First-principles data

At the r2SCAN+rVV10 level, potassium cerium neptunium sulfide (K2CeNp2S6) [C2/m] shows a first-neighbor distance r(Ce–S) of 2.77 Å, a first-neighbor distance r(Np–S) of 2.77 Å and a first-neighbor distance r(K–S) of 3.22 Å.
According to r2SCAN, the Na-Ba-Cd-Sn compound Na2BaCd2Sn2 [R-3m] has a real relative permittivity (n² − k²) at 633 nm of 7.7 and an imaginary part of the dielectric constant at a wavelength of 633 nm of 16.